ZrNb3CrN5 (space group Imm2) by TM (remark: doubtful: it includes the strain energy of another functional's geometry) => formation energy -1.13 eV/atom
InAl3O6 (space group C2/m) by DFT-r2SCAN => formation energy -2.88 eV/atom
Be3Mg4S6Se (space group R3m) by DFT-HSE06 => formation energy -1.23 eV/atom
ClF3H2K6 (space group Cm) by DFT-PBEsol => formation energy -1.74 eV/atom
AlLiPdSc (space group I-4m2) by DFT-PBEsol => formation energy -0.66 eV/atom
NbCo3NiAg (space group Cm), Cm order with 42% unlike pairs by optPBE-vdW (remark: doubtful: it includes the strain energy of another functional's geometry) => formation energy -0.01 eV/atom
H4O2SSeSi2 (space group Pc) by r²SCAN+rVV10 => formation energy -0.50 eV/atom
CuNi5Sb2 (space group R3m), R3m order with 75% unlike pairs by DFT-HSE06 (remark: doubtful: it includes the strain energy of another functional's geometry) => formation energy -0.09 eV/atom
CaNaP (space group F-43m) by MS2 => formation energy -0.89 eV/atom
CaMgV4O10 (space group Amm2) by DFT-HSE06 => formation energy -2.76 eV/atom
CaHfPb2O6 (space group F-43m) by AM05 => formation energy -1.93 eV/atom
MnFe4Co2Pt (space group I4/mmm) by MACE-MPA-0 (machine-learned potential) => formation energy 0.03 eV/atom